{"compound": "(010)-oriented orthorhombic ordered RuP0.5As0.5 surface", "space_group": "Pmc21, no. 26", "system": "6.5 Å thin film", "method": "PBE", "mean NN distance [angstrom]": 2.257, "film thickness measured between the outermost atomic centers [angstrom]": 5.203, "minimum interatomic distance [angstrom]": 2.178}
{"compound": "(010)-oriented MnP-type GePd surface", "space_group": "Pnma, no. 62", "system": "3.6 Å thin film", "method": "PBE", "mean NN distance [angstrom]": 2.546, "film thickness measured between the outermost atomic centers [angstrom]": 2.689, "minimum interatomic distance [angstrom]": 2.546}
{"compound": "(001)-oriented orthorhombic NbPSe surface", "space_group": "Immm, no. 71", "system": "18.6 Å thin film", "method": "PBEsol", "mean NN distance [angstrom]": 2.506, "film thickness measured between the outermost atomic centers [angstrom]": 17.35, "minimum interatomic distance [angstrom]": 2.273}
{"compound": "Co2NiSi6", "space_group": "I4/mmm", "system": "(100) surface, 7.5 Å film", "method": "PBEsol", "mean NN distance [angstrom]": 2.294, "film thickness measured between the outermost atomic centers [angstrom]": 5.899, "minimum interatomic distance [angstrom]": 2.250}
{"compound": "SrMgSeTe", "space_group": "R3m", "system": "(11-20) surface, 8.7 Å film", "method": "PBE", "mean NN distance [angstrom]": 2.747, "film thickness measured between the outermost atomic centers [angstrom]": 7.484, "minimum interatomic distance [angstrom]": 2.595}
{"compound": "(010)-oriented orthorhombic PdPtSi2 surface", "space_group": "Pmn21, no. 31", "system": "5.6 Å thin film", "method": "PBEsol", "mean NN distance [angstrom]": 2.398, "film thickness measured between the outermost atomic centers [angstrom]": 4.467, "minimum interatomic distance [angstrom]": 2.371}
{"compound": "BiSbTe3", "space_group": "R-3m", "system": "sheet, 2 layers", "method": "PBE+D3(BJ)", "mean NN distance [angstrom]": 3.057, "vertical distance between the top and bottom atoms [angstrom]": 17.58, "average layer spacing d_avg [angstrom]": 10.19}
{"compound": "(100)-oriented tetragonal CGe2Si5 surface", "space_group": "I-4, no. 82", "system": "5.3 Å thin film", "method": "PBE", "mean NN distance [angstrom]": 2.115, "film thickness measured between the outermost atomic centers [angstrom]": 4.989, "minimum interatomic distance [angstrom]": 1.884}
{"compound": "Sn4Se5S3", "space_group": "Cm", "system": "sheet, 1 layer", "method": "PBE+D3(BJ)", "mean NN distance [angstrom]": 2.646, "vertical distance between the top and bottom atoms [angstrom]": 3.248, "lattice constant a [angstrom]": 7.537, "unit cell dimension b [angstrom]": 13.04}
{"compound": "AlGaN2", "space_group": "P3m1", "system": "(11-20) surface, 4.8 Å film", "method": "PBE", "mean NN distance [angstrom]": 1.857, "film thickness measured between the outermost atomic centers [angstrom]": 3.317, "minimum interatomic distance [angstrom]": 1.792}
{"compound": "Be3Cu", "space_group": "C2/m", "system": "(001) surface, 12.8 Å film", "method": "LDA", "mean NN distance [angstrom]": 2.169, "film thickness measured between the outermost atomic centers [angstrom]": 11.71, "minimum interatomic distance [angstrom]": 2.106}
{"compound": "(111)-oriented cubic Cd3Nb surface", "space_group": "Pm-3m, no. 221", "system": "4.9 Å thin film", "method": "PBEsol", "mean NN distance [angstrom]": 2.801, "film thickness measured between the outermost atomic centers [angstrom]": 2.965, "minimum interatomic distance [angstrom]": 2.801}